Simulation summary

[r2SCAN meta-GGA] Mg2Zn3CdSe2Te4 (C2): frequency of the lowest Γ-point optical mode (negative values denote imaginary frequencies) = 43.31 cm⁻¹, mean clamped-ion dielectric constant = 6.417, long-wavelength refractive index n∞ averaged over polarisation directions = 2.533
[GGA-PBEsol] Ti3Pd5 (P4/mmm, tetragonal), under biaxial strain of -1.6% in the (110) plane: frequency of the lowest Γ-point optical mode (negative values denote imaginary frequencies) = 62.77 cm⁻¹
[GGA-PBEsol] KZrPO5 (C2/c, monoclinic): frequency of the lowest Γ-point optical mode (negative values denote imaginary frequencies) = 38.28 cm⁻¹, mean clamped-ion dielectric constant = 3.485, long-wavelength refractive index n∞ averaged over polarisation directions = 1.867
[r2SCAN meta-GGA] InHBr (C2/m): frequency of the lowest Γ-point optical mode (negative values denote imaginary frequencies) = -87.04 cm⁻¹, mean clamped-ion dielectric constant = 3.744, long-wavelength refractive index n∞ averaged over polarisation directions = 1.935
[r2SCAN meta-GGA] magnesia (MgO) (P42/mnm, tetragonal) (remark: doubtful: differences from other cells or methods may come from unequal k-meshes, smearings or other settings): frequency of the lowest Γ-point optical mode (negative values denote imaginary frequencies) = 127.7 cm⁻¹
[HSE06 hybrid DFT] Li2TlCl3 (Immm, orthorhombic): frequency of the lowest Γ-point optical mode (negative values denote imaginary frequencies) = 26.20 cm⁻¹
[SevenNet-0 (machine-learned potential)] BaTlSe6I (P-6m2, hexagonal): frequency of the lowest Γ-point optical mode (negative values denote imaginary frequencies) = -27.88 cm⁻¹
[HSE06 hybrid DFT] Rb2ZnSiTe4 (I-42m, tetragonal): frequency of the lowest Γ-point optical mode (negative values denote imaginary frequencies) = 41.87 cm⁻¹